DFT results

Q: What does revPBE give for ordered CdSe$_{0.5}$S$_{0.5}$ in Pmn2$_1$ (ε$_{biax}$ = +1.5% in the (001) plane)?
A: The theoretical bandgap is 0.8 eV.

Experimentally, unstrained SiC (4H, P63mc) has a band gap of 3.28 eV.
Q: What does GW (G₀W₀@PBEsol) give for 4H-carborundum in P6$_3$mc (-1.6% [0001] uniaxial strain)?
A: The theoretical bandgap is 3.0 eV.

Task: estimate the PBE+D3 result for an isolated sheet of Al$_2$BN$_3$ (biaxially strained in plane by -1%).
Answer: theoretical bandgap 3.8 eV

Q: What does GGA-PBE give for an isolated sheet of Nb$_3$SnSe$_2$S$_6$ (biaxially strained in plane by +3%)?
A: The theoretical bandgap is 0.0 eV.